Simulation summary

r²SCAN predicts that Zn8GaAl6 in P-3 has a Zn 3d orbital occupancy per atom of 10, a zinc 3d band centre (filled states only, Fermi level at zero) of -8.09 eV, a Ga 4s orbital occupancy per atom of 1.5, a gallium 4s band centre (filled states only, Fermi level at zero) of -5.08 eV, a Ga 4p orbital occupancy per atom of 2.1 and a gallium 4p band centre (filled states only, Fermi level at zero) of -3.82 eV.

r²SCAN predicts that LuIr3B2 in P6/mmm has a B 2p orbital occupancy per atom of 2.5 and a boron 2p band centre (filled states only, Fermi level at zero) of -5.24 eV.

r²SCAN predicts that Ni5CuSi3 in P63/mcm has a Ni 3d orbital occupancy per atom of 8.9, a nickel 3d band centre (filled states only, Fermi level at zero) of -2.47 eV, a Cu 3d orbital occupancy per atom of 9.7, a copper 3d band centre (filled states only, Fermi level at zero) of -3.69 eV, a Si 3p orbital occupancy per atom of 3.1 and a silicon 3p band centre (filled states only, Fermi level at zero) of -5.01 eV.

r²SCAN+rVV10 gives FeOCl-type ZrNBr a Zr 4d orbital occupancy per atom of 2.0, a normalized first moment of the occupied Zr 4d projected density of states about the VBM of -3.11 eV, a N 2p orbital occupancy per atom of 4.1, a normalized first moment of the occupied N 2p projected density of states about the VBM of -2.55 eV, a Br 4p orbital occupancy per atom of 5.4 and a normalized first moment of the occupied Br 4p projected density of states about the VBM of -2.24 eV.

r²SCAN+U gives monoclinic Tl2PbNpCl8 in No. 10 a Tl 6s orbital occupancy per atom of 1.9, a normalized first moment of the occupied Tl 6s projected density of states about the VBM of -3.17 eV, a Tl 6p orbital occupancy per atom of 0.7, a Pb 6s orbital occupancy per atom of 2.0, a normalized first moment of the occupied Pb 6s projected density of states about the VBM of -6.50 eV and a Pb 6p orbital occupancy per atom of 1.2.

r²SCAN+rVV10 predicts that C11H13F3O7 in P21 has a C 2p orbital occupancy per atom of 2.4, a normalized first moment of the occupied C 2p projected density of states about the VBM of -4.87 eV, a H 1s orbital occupancy per atom of 0.7, a normalized first moment of the occupied H 1s projected density of states about the VBM of -4.31 eV, an O 2p orbital occupancy per atom of 4.5 and a normalized first moment of the occupied O 2p projected density of states about the VBM of -3.20 eV.

r²SCAN+rVV10 predicts that tetragonal Zn2SnSb2 in No. 108 has a Sb 5s orbital occupancy per atom of 1.8, an antimony 5s band centre (filled states only, Fermi level at zero) of -9.17 eV, a Sb 5p orbital occupancy per atom of 4.1 and an antimony 5p band centre (filled states only, Fermi level at zero) of -2.54 eV.

r²SCAN predicts that hexagonal Ca3PdAl3Ge2 in No. 189 has a Pd 4d orbital occupancy per atom of 9.4, a palladium 4d band centre (filled states only, Fermi level at zero) of -3.32 eV, an Al 3p orbital occupancy per atom of 2.4, an aluminum 3p band centre (filled states only, Fermi level at zero) of -2.79 eV, a Ge 4s orbital occupancy per atom of 1.5 and a germanium 4s band centre (filled states only, Fermi level at zero) of -8.24 eV.

r²SCAN predicts that tetragonal Sc2PtGe2 in No. 127 has a Sc 3d orbital occupancy per atom of 1.9, a scandium 3d band centre (filled states only, Fermi level at zero) of -2.09 eV, a Pt 5d orbital occupancy per atom of 8.9, a platinum 5d band centre (filled states only, Fermi level at zero) of -4.11 eV, a Ge 4s orbital occupancy per atom of 1.4 and a germanium 4s band centre (filled states only, Fermi level at zero) of -9.65 eV.

r²SCAN predicts that triclinic Sr8CuZn2 in No. 2 has a Cu 3d orbital occupancy per atom of 9.9, a normalized first moment of the occupied Cu 3d projected density of states about the VBM of -3.08 eV, a Zn 3d orbital occupancy per atom of 10 and a normalized first moment of the occupied Zn 3d projected density of states about the VBM of -7.33 eV.

r²SCAN gives mawsonite (Cu6Fe2SnS8) a Cu 3d orbital occupancy per atom of 9.7, a normalized first moment of the occupied Cu 3d projected density of states about the VBM of -2.29 eV, a Fe 3d orbital occupancy per atom of 6.5, a normalized first moment of the occupied Fe 3d projected density of states about the VBM of -3.88 eV, a Sn 5s orbital occupancy per atom of 1.2 and a normalized first moment of the occupied Sn 5s projected density of states about the VBM of -9.03 eV.

r²SCAN predicts that monoclinic Sc5SiS5 in No. 12 has a Sc 3d orbital occupancy per atom of 1.8, a Si 3p orbital occupancy per atom of 3.4, a silicon 3p band centre (filled states only, Fermi level at zero) of -2.13 eV, a S 3p orbital occupancy per atom of 4.8 and a sulfur 3p band centre (filled states only, Fermi level at zero) of -4.30 eV.

r²SCAN+rVV10 predicts that monoclinic Tl2CaUSe4 in No. 10 has a Se 4p orbital occupancy per atom of 4.7 and a normalized first moment of the occupied Se 4p projected density of states about the VBM of -2.54 eV.

r²SCAN+U predicts that orthorhombic CsTiVF6 in No. 74 has a F 2p orbital occupancy per atom of 5.7 and a normalized first moment of the occupied F 2p projected density of states about the VBM of -6.90 eV.

r²SCAN predicts that orthorhombic Zr2Ir5Al in No. 55 has a Zr 4d orbital occupancy per atom of 3.0, a zirconium 4d band centre (filled states only, Fermi level at zero) of -3.53 eV, an Ir 5d orbital occupancy per atom of 8.0, an iridium 5d band centre (filled states only, Fermi level at zero) of -3.10 eV, an Al 3p orbital occupancy per atom of 2.3 and an aluminum 3p band centre (filled states only, Fermi level at zero) of -3.87 eV.

r²SCAN+rVV10 predicts that orthorhombic CsRb2AlBi2 in No. 72 has a Cs 5p orbital occupancy per atom of 6.0, a normalized first moment of the occupied Cs 5p projected density of states about the VBM of -10.19 eV, a Rb 4p orbital occupancy per atom of 6.0, a normalized first moment of the occupied Rb 4p projected density of states about the VBM of -12.33 eV, an Al 3p orbital occupancy per atom of 1.9 and a Bi 6s orbital occupancy per atom of 1.7.

r²SCAN predicts that monoclinic Na3Ga(HPO4)(PO4)(OH) in No. 12 has a P 3p orbital occupancy per atom of 1.1, a normalized first moment of the occupied P 3p projected density of states about the VBM of -4.99 eV, an O 2p orbital occupancy per atom of 5.1 and a normalized first moment of the occupied O 2p projected density of states about the VBM of -2.90 eV.

r²SCAN gives CaAg2TiS4 in I-42m an Ag 4d orbital occupancy per atom of 9.8, a normalized first moment of the occupied Ag 4d projected density of states about the VBM of -3.06 eV, a Ti 3d orbital occupancy per atom of 2.6, a normalized first moment of the occupied Ti 3d projected density of states about the VBM of -2.39 eV, a S 3p orbital occupancy per atom of 5.0 and a normalized first moment of the occupied S 3p projected density of states about the VBM of -2.57 eV.

r²SCAN predicts that Sc2RuPt in P4/mmm has a Sc 3d orbital occupancy per atom of 1.8, a scandium 3d band centre (filled states only, Fermi level at zero) of -2.46 eV, a Ru 4d orbital occupancy per atom of 7.5, a ruthenium 4d band centre (filled states only, Fermi level at zero) of -2.04 eV, a Pt 5d orbital occupancy per atom of 9.0 and a platinum 5d band centre (filled states only, Fermi level at zero) of -3.78 eV.

r²SCAN gives rhombohedral W7Co6 in No. 166 a W 5d orbital occupancy per atom of 5.0, a tungsten 5d band centre (filled states only, Fermi level at zero) of -3.17 eV, a Co 3d orbital occupancy per atom of 7.8 and a cobalt 3d band centre (filled states only, Fermi level at zero) of -2.33 eV.

r²SCAN+U gives rhombohedral La2NiSnO6 in No. 148 a La 5d orbital occupancy per atom of 1.2, a normalized first moment of the occupied La 5d projected density of states about the VBM of -2.95 eV, a La 4f orbital occupancy per atom of 0.2, a normalized first moment of the occupied La 4f projected density of states about the VBM of -2.18 eV, a Ni 3d orbital occupancy per atom of 8.2 and a normalized first moment of the occupied Ni 3d projected density of states about the VBM of -2.61 eV.

r²SCAN+rVV10 predicts that tetragonal C8H9F8N4NiP in No. 129 has a Ni 3d orbital occupancy per atom of 8.2, a normalized first moment of the occupied Ni 3d projected density of states about the VBM of -1.90 eV, a C 2p orbital occupancy per atom of 2.4, a normalized first moment of the occupied C 2p projected density of states about the VBM of -5.51 eV, a P 3p orbital occupancy per atom of 0.8 and a normalized first moment of the occupied P 3p projected density of states about the VBM of -8.16 eV.

r²SCAN+rVV10 predicts that GdCl3 in Cmcm has a Gd 5d orbital occupancy per atom of 1.6, a Gd 4f orbital occupancy per atom of 7.1, a normalized first moment of the occupied Gd 4f projected density of states about the VBM of -3.68 eV, a Cl 3p orbital occupancy per atom of 5.4 and a normalized first moment of the occupied Cl 3p projected density of states about the VBM of -1.81 eV.

r²SCAN gives monoclinic Pu2Mo3Si4 in No. 14 a Si 3p orbital occupancy per atom of 2.5 and a silicon 3p band centre (filled states only, Fermi level at zero) of -3.39 eV.